DFT results

## Sc3VB8 in P6/mmm
DFT-r2SCAN results
remark: the magnetic order is undecided
largest atomic moment: 0.38 μB
magnetisation: 0.00 T
size of the spin polarisation at Fermi level: 0.00 %
lead of parallel spins over the best other order: -1 meV per magnetic atom

## Cs2KNi3O6 in P6/mmm
r²SCAN+U results
largest atomic moment: 0.86 μB
magnetisation: 0.00 T
lead of parallel spins over the best other order: -4 meV per magnetic atom

## CaFe2Co2 in I4/mmm
DFT-r2SCAN results
largest atomic moment: 2.82 μB
magnetisation: 1.24 T
size of the spin polarisation at Fermi level: 20 %
lead of parallel spins over the best other order: 11 meV per magnetic atom

## LiMn2Te3 in Imm2
DFT-r2SCAN results
largest atomic moment: 4.27 μB
magnetisation: 0.56 T
size of the spin polarisation at Fermi level: 100 %
lead of parallel spins over the best other order: 35 meV per magnetic atom

## CaTaS3 in Pnma
DFT-r2SCAN results
largest atomic moment: 0.28 μB
magnetisation: 0.00 T
size of the spin polarisation at Fermi level: 0.00 %
lead of parallel spins over the best other order: -6 meV per magnetic atom

## Co3RuB5 in Cmcm
DFT-r2SCAN results
remark: the magnetic order is undecided
largest atomic moment: 0.44 μB
magnetisation: 0.00 T
size of the spin polarisation at Fermi level: 0.00 %
lead of parallel spins over the best other order: 0.0 meV per magnetic atom

## Ni17O24 in P2/m
r²SCAN+U results
largest atomic moment: 1.66 μB
magnetisation: 0.00 T
lead of parallel spins over the best other order: -74 meV per magnetic atom

## GdW2O6N in Pa-3
DFT-r2SCAN results
remark: the magnetic order is undecided
largest atomic moment: 6.86 μB
magnetisation: 0.37 T
lead of parallel spins over the best other order: 0.0 meV per magnetic atom

## Sr3LaAgMn2O9 in Cc
r²SCAN+U results
remark: the magnetic order is undecided
largest atomic moment: 2.88 μB
magnetisation: 0.19 T
size of the spin polarisation at Fermi level: 39 %
lead of parallel spins over the best other order: -6 meV per magnetic atom

## KSr3Ti2Ta2O12 in R-3m
DFT-r2SCAN results
largest atomic moment: 0.22 μB
magnetisation: 0.00 T
size of the spin polarisation at Fermi level: 0.00 %
lead of parallel spins over the best other order: -5 meV per magnetic atom

## Fe6Be3Ga2Si5 in P4/mmm
DFT-PBEsol results
remark: the magnetic order is undecided
largest atomic moment: 0.08 μB
magnetisation: 0.01 T
size of the spin polarisation at Fermi level: 34 %
lead of parallel spins over the best other order: 0.0 meV per magnetic atom

## Ti3MnNi12H4 in P4/mmm
DFT-r2SCAN results
remark: the magnetic order is undecided
largest atomic moment: 3.11 μB
magnetisation: 0.32 T
size of the spin polarisation at Fermi level: 44 %
lead of parallel spins over the best other order: 4 meV per magnetic atom

## Na2Li2NbO4 in I4/mmm
DFT-r2SCAN results
remark: the magnetic order is undecided
largest atomic moment: 0.35 μB
magnetisation: 0.09 T
size of the spin polarisation at Fermi level: 73 %
lead of parallel spins over the best other order: 0.2 meV per magnetic atom

## CaCu3O4 in Pm-3n
r²SCAN+U results
largest atomic moment: 0.59 μB
magnetisation: 0.00 T
lead of parallel spins over the best other order: -74 meV per magnetic atom

## Rh2B in P42/mnm
DFT-HSE06 results
largest atomic moment: 0.45 μB
magnetisation: 0.30 T

## MgCoO2 in P3m1
DFT-r2SCAN results
largest atomic moment: 2.40 μB
magnetisation: 0.00 T

## Gd2MoO6 in C2/c
DFT-r2SCAN results
remark: the magnetic order is undecided
largest atomic moment: 6.85 μB
magnetisation: 0.00 T
lead of parallel spins over the best other order: -2 meV per magnetic atom

## LaGdO3 in Pna21
DFT-r2SCAN results
remark: the magnetic order is undecided
largest atomic moment: 6.84 μB
magnetisation: 0.00 T
lead of parallel spins over the best other order: -1 meV per magnetic atom

## Cs4Pd in P-6m2
r²SCAN+rVV10 results
remark: the magnetic order is undecided
largest atomic moment: 0.02 μB
magnetisation: 0.01 T
size of the spin polarisation at Fermi level: 27 %

## PbBiFeHfO6 in R3
r²SCAN+U results
largest atomic moment: 4.02 μB
magnetisation: 0.00 T
lead of parallel spins over the best other order: -11 meV per magnetic atom

## (H3O)Mn7FeO16 in P1
r²SCAN+U results
largest atomic moment: 3.89 μB
magnetisation: 0.00 T
lead of parallel spins over the best other order: -28 meV per magnetic atom

## K2NiF4-type Sr2RuO4
DFT-r2SCAN results
remark: the magnetic order is undecided
largest atomic moment: 1.09 μB
magnetisation: 0.24 T
size of the spin polarisation at Fermi level: 99 %
lead of parallel spins over the best other order: 2 meV per magnetic atom

## MgMnF4 in Cmmm
r²SCAN+U results
remark: the magnetic order is undecided
largest atomic moment: 4.27 μB
magnetisation: 0.81 T
lead of parallel spins over the best other order: 0.0 meV per magnetic atom

## Tm6BiO12 in R-3
DFT-r2SCAN results
remark: 4f moments left out
largest atomic moment: 0.16 μB
magnetisation: 0.05 T
size of the spin polarisation at Fermi level: 100 %
lead of parallel spins over the best other order: 13 meV per magnetic atom